| formula | system | method | remark | result |
|---|---|---|---|---|
| amorphous 1:1:4 indium-gallium-zinc oxide | Zn atom (bonded to 4 O; 3.39 Å from the defect) at an O vacancy holding one H (charge +1; as H on metal; the missing O was bonded to 1 In, 1 Ga and 2 Zn; nearest metals Ga at 1.9 Å, Zn at 2.0 Å, In at 2.5 Å, Zn at 2.6 Å and Zn at 3.3 Å) | r2SCAN | such values missed their lab check; a learned potential made the glass | ⁶⁷Zn quadrupolar coupling constant C_Q 25.0 MHz; asymmetry parameter η of the electric field gradient tensor 0.47 |
| amorphous 1:3:6 indium-gallium-zinc oxide | Zn atom (bonded to 4 O at 1.93 to 2.06 Å), pristine, quenched model 3 | r2SCAN with semicore states | such values missed their lab check; a learned potential made the glass | ⁶⁷Zn quadrupolar coupling constant C_Q 28.6 MHz |
| amorphous InGaZnO4 | Zn atom (bonded to 4 O; 2.31 Å from the defect) at interstitial H (charge -1; as a hydroxyl; nearest metals Zn at 2.3 Å, Ga at 2.3 Å, Ga at 2.5 Å, Ga at 2.6 Å and Zn at 2.9 Å) | HSE06 on r2SCAN geometries | such values missed their lab check; a learned potential made the glass; it may ionize in a larger cell; metals trap two of the electrons, and in HSE06 such forms are almost never as stable as charge +1 | ⁶⁷Zn quadrupolar coupling constant C_Q -15.9 MHz |
| amorphous In-Zn oxide (In:Zn = 1:3) | Zn atom (bonded to 4 O; 3.62 Å from the defect) at interstitial H (charge +1; as a hydroxyl; nearest metals Zn at 2.5 Å, Zn at 2.5 Å, Zn at 2.6 Å, Zn at 2.6 Å and Zn at 2.6 Å) | LAK on r2SCAN geometries | such values missed their lab check; a learned potential made the glass; includes a lasting rearrangement of the glass | ⁶⁷Zn quadrupolar coupling constant C_Q -11.3 MHz |
| amorphous 1:2:1 indium-gallium-zinc oxide | Zn atom (bonded to 5 O; 3.62 Å from the defect) at an O vacancy holding one H (charge -1; as H on metal; the missing O was bonded to 1 In, 2 Ga and 1 Zn; nearest metals Ga at 1.8 Å, In at 2.0 Å, In at 2.2 Å, Zn at 2.5 Å and In at 3.2 Å) | r2SCAN | such values missed their lab check; a learned potential made the glass; the structure isn't a minimum in HSE06; metals trap two of the electrons, and in HSE06 such forms are almost never as stable as charge +1 | ⁶⁷Zn quadrupolar coupling constant C_Q 18.7 MHz; asymmetry parameter η of the electric field gradient tensor 0.66 |
| amorphous 3:1:1 indium-gallium-zinc oxide | Zn atom (bonded to 4 O and 1 H; to 4 O without the defect; 1.88 Å from the defect) at an O vacancy holding one H (charge +1; as H on metal; the missing O was bonded to 2 In and 1 Zn; nearest metals In at 1.8 Å, Zn at 1.9 Å, In at 2.1 Å, In at 3.3 Å and Zn at 3.4 Å) | r2SCAN | such values missed their lab check; a learned potential made the glass; includes a lasting rearrangement of the glass | ⁶⁷Zn quadrupolar coupling constant C_Q 27.4 MHz; asymmetry parameter η of the electric field gradient tensor 0.43 |
| amorphous oxide of Ga and Zn in the atomic ratio 1:2 | Zn atom (bonded to 4 O; 3.90 Å from the defect) at an O vacancy (charge 0; the missing O was bonded to 1 Ga and 2 Zn; nearest metals Zn at 1.4 Å, Ga at 1.5 Å, Zn at 2.2 Å, Ga at 3.2 Å and Ga at 3.5 Å) | r2SCAN | such values missed their lab check; a learned potential made the glass | ⁶⁷Zn quadrupolar coupling constant C_Q 30.3 MHz; asymmetry parameter η of the electric field gradient tensor 0.52 |
| amorphous 1:4:1 indium-gallium-zinc oxide | Zn atom (bonded to 4 O; 3.99 Å from the defect) at interstitial H (charge -1; as a hydroxyl; nearest metals Ga at 2.4 Å, Zn at 2.6 Å, In at 2.8 Å, In at 2.9 Å and Ga at 3.2 Å) | r2SCAN | such values missed their lab check; a learned potential made the glass; metals trap two of the electrons, and in HSE06 such forms are almost never as stable as charge +1 | ⁶⁷Zn quadrupolar coupling constant C_Q 33.3 MHz; asymmetry parameter η of the electric field gradient tensor 0.76 |
| amorphous 1:1:2 indium-gallium-zinc oxide | Zn atom (bonded to 5 O at 1.92 to 2.44 Å), pristine, quenched model 2 | HSE06 on r2SCAN geometries | such values missed their lab check; a learned potential made the glass | ⁶⁷Zn quadrupolar coupling constant C_Q 21.6 MHz |
| amorphous 5:1:6 indium-gallium-zinc oxide | Zn atom (bonded to 4 O at 1.96 to 2.05 Å), pristine, quenched model 3 | r2SCAN | such values missed their lab check; a learned potential made the glass | ⁶⁷Zn quadrupolar coupling constant C_Q 12.9 MHz; asymmetry parameter η of the electric field gradient tensor 0.55 |
| amorphous 2:1:1 indium-gallium-zinc oxide | Zn atom (bonded to 4 O at 1.89 to 2.16 Å), pristine, quenched model 1 | r2SCAN with semicore states | such values missed their lab check; a learned potential made the glass | ⁶⁷Zn quadrupolar coupling constant C_Q 49.5 MHz |
| amorphous 5:1:3 indium-gallium-zinc oxide | Zn atom (bonded to 5 O at 2.01 to 2.11 Å), pristine, quenched model 3 | LAK on r2SCAN geometries | such values missed their lab check; a learned potential made the glass | ⁶⁷Zn quadrupolar coupling constant C_Q 21.5 MHz |
| amorphous oxide of In and Zn in the atomic ratio 1:1 | Zn atom (bonded to 4 O at 1.97 to 2.02 Å), pristine, quenched model 4 | r2SCAN | such values missed their lab check; a learned potential made the glass | ⁶⁷Zn quadrupolar coupling constant C_Q 32.0 MHz; asymmetry parameter η of the electric field gradient tensor 0.21 |
| amorphous oxide of In and Zn in the atomic ratio 2:1 | Zn atom (bonded to 4 O; 3.73 Å from the defect) at an O vacancy holding one H (charge -1; as H on metal; the missing O was bonded to 3 In; nearest metals In at 2.0 Å, In at 2.0 Å, In at 2.2 Å, In at 3.3 Å and In at 3.8 Å) | LAK on r2SCAN geometries | such values missed their lab check; a learned potential made the glass; the structure isn't a minimum in HSE06; it may ionize in a larger cell; metals trap two of the electrons, and in HSE06 such forms are almost never as stable as charge +1; includes a lasting rearrangement of the glass | ⁶⁷Zn quadrupolar coupling constant C_Q 28.3 MHz |
| amorphous 4:2:3 indium-gallium-zinc oxide | Zn atom (bonded to 4 O at 1.93 to 1.99 Å), pristine, quenched model 6 | r2SCAN with semicore states | such values missed their lab check; a learned potential made the glass; the sign means little, as η is near 1 | ⁶⁷Zn quadrupolar coupling constant C_Q -6.4 MHz |
| amorphous In-Ga-Zn oxide (In:Ga:Zn = 2:1:2) | Zn atom (bonded to 4 O; 3.30 Å from the defect) at interstitial H (charge -1; as a hydroxyl; nearest metals Zn at 2.4 Å, In at 2.5 Å, Zn at 2.7 Å, Zn at 2.7 Å and In at 2.9 Å) | LAK on r2SCAN geometries | such values missed their lab check; a learned potential made the glass; metals trap two of the electrons, and in HSE06 such forms are almost never as stable as charge +1; includes a lasting rearrangement of the glass | ⁶⁷Zn quadrupolar coupling constant C_Q 29.1 MHz |